DFT results

At the r²SCAN level, lanthanum-doped zinc blende GaN, 16.7 at.% on the cation sublattice (zero external stress, random alloy modelled by one Ga₄₀La₈N₄₈ SQS) (remark: not checked against measurements) shows a cell parameter a of 4.672 Å.